First-principles data

crystal & symmetry & system & functional & computed band gap [eV] \\
\hline
Si2CO6 & C2 & - & PBE+D3 & 6.14 \\
ordered ScIn0.5Ga0.5O3 & R3, no. 146 & - & GGA-PBEsol & 3.11 \\
AgGaMg2Se4 & Pmn21, no. 31 & (010) biaxial strain, ε = +2.4% & optB86b-vdW & 1.30 \\
Pb3S2Te & I4/mmm, no. 139 & - & PBE0 & 0.67 \\
Fe3CoNi8 & P2/m & +3% biaxial strain in the (010) plane, other dimensions held & r²SCAN & 0.00 \\
Ge2Si & C2/m, no. 12 & (010) biaxial strain, ε = +0.5% & HSE06@PBE & 0.86 \\
LiInOTe & Pmm2 & -1.5% biaxial strain in the (001) plane & GGA-PBE & 0.00 \\
Pb4AlRuTa2O12 & I4/mmm & - & optB86b-vdW & 0.00 \\